DFT results

formula, symmetry, case, functional, remark, result
CaMg5Ga2(010), #71, d_slab = 12.6 Å, r²SCAN+SOC, doubtful: it includes the strain energy of another functional's geometry, surface energy 0.76 J/m2
Ag5Se, #189, -, LDA, doubtful: it includes the strain energy of another functional's geometry, formation energy 0.03 eV/atom
TiAu2, #139, "Sc_Au defect, 1/18 substitution", r2SCAN, -, density of states within about 0.4 eV of the Fermi level 0.556 states/eV per atom; spin polarisation near the Fermi level 42.51 %; net spin moment of the cell 8.379 μB; largest spin moment on one atom 0.986 μB
Zr5AlSn2, C2/c, "neutral Zr-on-Al antisite, 32-atom cell", HSE06, -, density of states within about 0.4 eV of the Fermi level 0.761 states/eV per atom
Cs2Ga2AsPO, #8, -, WC, -, electron effective mass 0.29 m_e
Mg3Cd3S2Se4, #8, "V_Se[0] defect (site 4 of 4), relative to the pure elements, supercell of 36 atoms", PBEsol, -, formation energy 3.34 eV
Ga5AlAsSb5, Pm, "neutral F interstitial, 24-atom cell", LDA, "doubtful: the moment doesn't fit the electron count, so bands are partly filled on this k-mesh", net spin moment of the cell 0.628 μB; largest spin moment on one atom 0.338 μB
Ir3CuAl4, #123, "V_Ir[0] defect (site 1 of 2), relative to the pure elements, supercell of 32 atoms", PBEsol, -, formation energy 1.79 eV
YGa6(101), #125, d_slab = 11.6 Å, PBEsol, -, mean distance to the nearest neighbour 2.547 Å; distance between the film's outermost nuclei 11.20 Å; shortest distance between two atoms 2.434 Å
RhPt2Zn, R-3m, "(10-10) surface, 7.9 Å film", r2SCAN, -, work function 4.97 eV
GaAl3Sb4, #25, "Sb_Al[0] defect (site 2 of 2), relative to the pure elements, supercell of 32 atoms", r²SCAN+D3(BJ), -, formation energy 2.06 eV
CsSnF3 (cesium tin fluoride), #62, "(010) slab, d_slab = 9.0 Å", LDA, -, electron affinity 1.68 eV